PBEsol predicts that ordered Ga0.5Al0.5N (space group #26) has a unit cell dimension a of 3.148 Å, a length of lattice vector b of 5.441 Å, a cell parameter along the c axis of 5.097 Å, a theoretical density of 4.745 g/cm3, a mean distance to the closest neighbouring atom of 1.905 Å and a mean Ga–neighbor distance (4 nearest neighbors) of 1.948 Å.
revPBE predicts that TiTaNbC3 (space group #156) (remark: doubtful: it includes the strain energy of another functional's geometry) has a ΔEf of -0.74 eV per atom.
PET-OMat-S (machine-learned potential) predicts that ordered Hf0.5Ti0.5TaNbC3 (space group #156) (2 + 2 superlattice) has a ΔEf of -0.73 eV per atom.
As measured, BaSnO3 (Pm-3m) has a band gap of 3.1 eV (perovskite). r²SCAN+D3(BJ) gives cubic BaSnO3 (space group Pm-3m) a calculated band gap of 1.52 eV.
PET-OMat-S (machine-learned potential) predicts that ordered Ta0.5Nb0.5As0.5P0.5 (space group #31) (2 + 2 superlattice) has a compression modulus of 181 GPa.
PW91 gives Pd2AsPBr2 (space group #4) (remark: doubtful: it includes the strain energy of another functional's geometry) a ΔEf of -0.20 eV per atom.
PBEsol+D3(BJ) gives GeSSe (space group #156) a compression modulus of 49 GPa.
WC gives TiNbCuRuAl4 (space group Pmm2) (1 + 1 superlattice) a near-Fermi-level density of states (DOS, window half-width ≈ 0.4 eV) of 0.613 states/eV per atom.
LDA gives a 2D sheet of ordered In0.5Ga0.5Se (two layers, turned 180°, Se over Se) (remark: doubtful) an EA of 4.74 eV.
revPBE+D3(BJ) predicts that CaMgCd2Cl8 (space group #11) (2 + 2 superlattice) has a calculated band gap of 3.97 eV.
WC predicts that Fe4PdPtNi2 (space group #123) (2 + 2 superlattice) has a magnetic moment of 1.59 μB per atom.
PBE predicts that Ba2ZrPbO6 (space group #123) (2 + 2 superlattice) has a calculated band gap of 0.00 eV.
PBE+D3(BJ) gives a sheet of InGaO2 (two layers, turned 180°, O over a hollow) (remark: doubtful) a VBM depth below vacuum of 7.34 eV.
LDA predicts that Ti2MoWC2 (space group P3m1) (1 + 1 superlattice) has a ΔEf of -0.51 eV per atom.
PBE gives Sc4AlInN6 (space group #47) (1 + 1 superlattice) a mean Al–neighbor distance (6 nearest neighbors) of 2.190 Å.
LDA gives ordered In0.5Sc0.25Ga0.25N (space group #156) (1 + 1 superlattice) a calculated band gap of 0.94 eV.